Calculated properties

Compound & Symmetry & Functional & Mean hole mass [mₑ] \\
\hline
Li2SiO3 & Cmc21 & r²SCAN, averaged at 300 K & 2.72 \\
monoclinic LiSbS$_2$ & Cc, monoclinic & r²SCAN, averaged at 300 K & 0.27 \\